## tungsten molybdenum silicide W2MoSi6 (No. 21)
hybrid DFT (HSE06) results
calculated band-gap energy: 0.31 eV

## Pb3CdSe4 (C2/m), +1.5% biaxial strain in the (100) plane
DFT (PBE) results
volume: 29.1 Å3/atom

## Mg4PCl5 (P-62m)
DFT (PBE) results
static k value: 9.6

## WTaS3Te (No. 156)
PBE+D3(BJ) results
DOS within ~0.2 eV of E_F: 0.543 states/eV per atom

## Ga2AlPAs2 (P3m1)
SCAN results
m_h* (harmonic average over directions): 0.166 m0

## lithium tantalum niobium oxide Li2TaNbO6 (No. 5), -1% strain applied along the [010] axis
GLLB-SC results
calculated band-gap energy: 6.40 eV

## Hf2Si2SO7 (No. 8)
DFT (PBE) results
remark: doubtful
average electron effective mass: 1.76 m0

## L21 AlTaFe2
SevenNet-l3i5 (machine-learned potential) results
volume: 12.9 Å3/atom

## GeSiO4 (No. 82)
DFT (r2SCAN) results
volume: 15.3 Å3/atom

## NbWAl10 (P312), -0.75% biaxial strain in the (0001) plane
DFT (PBEsol) results
remark: doubtful
DOS within ~0.4 eV of E_F: 0.302 states/eV per atom

## BiSbTe3, sheet
DFT (PBE) results
average electron effective mass: 0.10 m0

## intermetallic WNi (No. 166)
SevenNet-l3i5 (machine-learned potential) results
remark: doubtful: the cell is unstable against strain in DFT
VRH shear modulus G: 65.51 GPa
VRH-averaged elastic modulus E: 181.9 GPa
C11: 376.2 GPa
C12: 233.9 GPa
C13: 197.6 GPa
C33: 434.7 GPa

## yttrium gallium aluminum nitride YGa2AlN4 (No. 6)
DFT (PBEsol) results
volume: 12.6 Å3/atom

## YInSc4Al2N8 (No. 8), with the lattice vectors of YInGa4Al2N8
DFT (PBE) results
calculated band-gap energy: 2.54 eV

## gallium selenide GaSe, two-dimensional (2D) nanosheet, biaxial strain ε_∥ = -0.8%
DFT (PBE) results
calculated min. direct gap: 2.440 eV

## hafnium titanium oxide HfTiO4 (No. 125)
DFT (r2SCAN) results
volume: 10.3 Å3/atom

## lithium strontium iridium oxide LiSr3IrO6 (No. 167)
DFT (PBE) results
DOS within ~0.4 eV of E_F: 0.360 states/eV per atom
spin polarisation of the electronic states near the Fermi level: -62.37 %
maximum local spin moment: 0.821 Bohr magnetons

## sodium lithium niobium oxide NaLiNb2O6 (No. 146)
BLYP results
calculated min. direct gap: 3.068 eV

## intermetallic Cr3CoPdNi (No. 99)
DFT (PBE) results
remark: doubtful
net magnetic moment μ: 0.81 μ_B/atom

## lithium zinc telluride Li2Zn3Te4 (No. 215), +1.6% (111) biaxial strain
DFT (PBEsol) results
E_strained − E_unstrained: 2.847 meV atom⁻¹
half-trace of the in-plane stress tensor (compression negative): 1.102 GPa

## gallium aluminum oxide GaAlO3 (No. 8)
DFT (PBE) results
ΔE_f: -2.38 eV per atom

## hafnium sulfide Hf2S (No. 194), +0.75% (11-20) biaxial strain
DFT (PBE) results
volume: 19.6 Å3/atom

## Ge3Si3N8 (No. 174), -0.75% (0001) biaxial strain
DFT (PBEsol) results
remark: doubtful
E_strained − E_unstrained: 2.232 meV atom⁻¹
m_h* (harmonic average over directions): 7.672 m0

## rock-salt TiN
DFT (PBEsol) results
remark: without LO-TO splitting
highest optical phonon frequency at Γ: 535 cm^-1